DFT results

Compound  Space group  System  Functional  Remark  Result  observed
NbVC (11-20) surface  P3m1  4.5 Å film  PBE  -  electronic density of states near the Fermi level (within about 0.2 eV) 0.931 states/eV per atom  -
Ti$_2$RuCu (110) surface  P4/mmm  8.6 Å film  rev-vdW-DF2  -  electronic density of states near the Fermi level (within about 0.2 eV) 0.963 states/eV per atom  -
InGa$_3$Se$_4$  P3m1  V$_{\mathrm{In}}^{×}$ defect, under -1% of biaxial strain in the (0001) plane, 32-atom cell  HSE06  doubtful: the step to a band edge, which was taken from another method's bands, may not hold here  calculated energy gap between occupied and unoccupied states 0.000 eV  -
Na3LiH4  Pm-3m  -  PBE  -  calculated band gap 3.55 eV  -
δ-MoN  P63mc  neutral O interstitial, 32-atom cell  PBEsol  -  maximum host-atom displacement Δr$_{max}$ 0.332 Å  -
Ni$_3$Sn$_2$Sb$_2$  C2/m  -  PW91  -  formation energy per atom -0.09 eV per atom  -
MnBi  P63/mmc  -  r2SCAN  -  electronic density of states near the Fermi level (within about 0.2 eV) 0.389 states/eV per atom; mean Fermi velocity ⟨v$_F$⟩ 6.128 10⁵ m/s; spin polarisation in the vicinity of the Fermi level -0.90 %; maximum local spin moment 3.775 Bohr magnetons  ordered moment = 3.8 μB (NiAs type, powder, for Mn, 293 K, magnetic form factor extrapolated to zero scattering vector, neutron diffraction)
SnS$_2$ (110) surface  Pa-3  4.5 Å film  SevenNet-0+D3(BJ) (machine-learned potential)  -  surface energy 0.18 J m-2  -